DFT results

Crystal	Symmetry	Case	Functional	Remark	Result
Zr3GeN	Cmcm	-	PET-OMAD-S (machine-learned potential)	-	shear modulus (Hill average) 88.45 GPa; Young's modulus (Hill average) 220.6 GPa; Poisson's ratio (Hill average) 0.247; longitudinal speed of sound in a polycrystal 6.009 km/s; transverse speed of sound in a polycrystal 3.484 km/s; elastic Debye temperature 452.9 K
C4O2Se4	P2_1/c	(010) biaxial strain, ε = -0.75%	PBEsol+D3(BJ)	-	hole mass (harmonic mean over directions) 3.772 m_e
HfTiSiGe	P2_1/m	(001) biaxial strain, ε = +1.6%	DFT (PBEsol)	-	density of states within about 0.2 eV of the Fermi level 0.373 states/eV per atom; energy relative to the unstrained cell 6.248 meV/atom; mean in-plane stress, positive in tension 3.855 GPa
AgCu2BiF8	I-4	-3.6% uniaxial strain along [110]	DFT (r2SCAN)	doubtful	uniaxial stress, positive in tension -2.954 GPa